| formula | space group | case | functional | remark | result |
|---|---|---|---|---|---|
| α-ThSi2-type LaGe2 | - | - | HSEsol | - | lowest zone-center optical phonon frequency (negative if imaginary) 67.29 cm-1 |
| tetragonal In2AlAs2Sb | I-4m2 | at 4.5 GPa | r²SCAN0 | - | computed E_g^dir 2.007 eV |
| Ca2ZnO3 | Immm | - | r²SCAN+rVV10 | - | computed E_g^dir 1.556 eV |
| Al2NP | P3m1 | at 4.5 GPa | mBEEF | doubtful: so small a gap may close between the k-points | computed energy band gap 0.0 eV |